Calculated properties

ScAs3S6 [P2_1/m], Sb_As defect (site 3 of 3), site fraction 1/12
functional: r²SCAN+D3(BJ)
lattice parameter a: 10.85 angstrom
b-axis length: 3.537 angstrom
c-axis length: 11.45 angstrom
average nearest-neighbor distance at the 5-coordinate dopant site: 2.684 angstrom
atomic volume change ΔΩ/Ω_0: 1.257 %